First-principles data

- amorphous InGaZnO4 (cooled at 270 K/ps), O atom (neighbours Ga at 1.89 Å (which has 4 O), Ga at 1.91 Å (4 O), Ga at 1.98 Å (4 O); 1.68 Å from the defect) at an O vacancy (charge +2; the missing O was bonded to 1 In and 2 Ga; nearest metals Ga at 1.6 Å, Ga at 2.1 Å, In at 2.3 Å, In at 3.3 Å and Zn at 3.6 Å), 1 eV broadening, energy scale calibrated to ZnO's measured peak: r2SCAN with half a core hole (remark: such values missed their lab check; a learned potential made the glass; includes a lasting rearrangement of the glass) O K-edge absorption onset at a cross section of 0.25 Mb 532.27 eV, spectral centroid E$_{c}$ of the oxygen K-edge absorption in the range 528 to 548 eV 538.74 eV, O K-edge XAS peak position (1st of 2 peaks) 536.1 eV, photon energy of O K-edge absorption peak 2 of 2 542.3 eV